Calculated properties

Rh in Fm-3m, Ar at a vacancy trap site, Ar next to 12 Rh, including the vacancy's formation, Ar taken from Ar gas / r²SCAN (remark: not checked against measurements) / solution energy E_sol excluding zero-point energy 7.06 eV / ZPE-corrected solution energy 7.10 eV
amorphous Si3N4, one Ne atom, at one cell's lowest site, centred 2.69 Å from the nearest atom of the undisturbed glass, closest contact Ne to N 2.72 Å / PBE0-D3(BJ) on r2SCAN+rVV10 geometries (remark: not checked against measurements; a learned potential made the glass) / solution energy (relative to the free gas, negative if bound) 0.21 eV